AgSc(SeO3)2 in Pnma; r2SCAN with spin–orbit coupling; spin-orbit-induced spin splitting in the valence band 0.00 meV; valence-band linear Rashba/Dresselhaus spin-splitting coefficient 0.00 eV Å; conduction-band spin splitting 0.00 meV; linear spin-splitting coefficient of the conduction band 0.00 eV Å
AgCl6Fr2In in Fm-3m, No. 225; r2SCAN with spin–orbit coupling; spin-orbit-induced spin splitting in the valence band 0.00 meV; valence-band linear Rashba/Dresselhaus spin-splitting coefficient 0.00 eV Å; conduction-band spin splitting 0.00 meV; linear spin-splitting coefficient of the conduction band 0.00 eV Å
K2PtS2 in Immm; r2SCAN with spin–orbit coupling; spin-orbit-induced spin splitting in the valence band 0.00 meV; valence-band linear Rashba/Dresselhaus spin-splitting coefficient 0.00 eV Å; conduction-band spin splitting 0.00 meV; linear spin-splitting coefficient of the conduction band 0.00 eV Å
HgMgO8S2 in C2/m, No. 12; r2SCAN with spin–orbit coupling; spin-orbit-induced spin splitting in the valence band 0.00 meV; valence-band linear Rashba/Dresselhaus spin-splitting coefficient 0.00 eV Å; conduction-band spin splitting 0.00 meV; linear spin-splitting coefficient of the conduction band 0.00 eV Å
Rb2SSe3U in Immm, No. 71; r2SCAN with spin–orbit coupling; spin-orbit-induced spin splitting in the valence band 0.00 meV; valence-band linear Rashba/Dresselhaus spin-splitting coefficient 0.00 eV Å; conduction-band spin splitting 0.00 meV; linear spin-splitting coefficient of the conduction band 0.00 eV Å
MgGaAlF6 in P312; r2SCAN with spin–orbit coupling; spin-orbit-induced spin splitting in the valence band 1 meV; conduction-band spin splitting 0.00 meV
C10H11MnO3 in P21/m; r2SCAN with spin–orbit coupling; spin-orbit-induced spin splitting in the valence band 0.00 meV; valence-band linear Rashba/Dresselhaus spin-splitting coefficient 0.00 eV Å; conduction-band spin splitting 0.00 meV; linear spin-splitting coefficient of the conduction band 0.00 eV Å
K3TaS4 in Pnma; r2SCAN with spin–orbit coupling; spin-orbit-induced spin splitting in the valence band 0.00 meV; valence-band linear Rashba/Dresselhaus spin-splitting coefficient 0.00 eV Å; conduction-band spin splitting 0.00 meV; linear spin-splitting coefficient of the conduction band 0.00 eV Å